First-principles data

1. NaSbBr4 (C2/c): r2SCAN+rVV10 average QTAIM atomic volume of Na 9.8 Å3, average QTAIM atomic volume of Sb 21.4 Å3, average QTAIM atomic volume of Br 39.5 Å3
2. BiInO4 (Cmmm): r²SCAN L* (CIELAB colour) 50, CIELAB red-green coordinate a* 1, CIELAB b* 0.00, C* value in CIELAB color space 1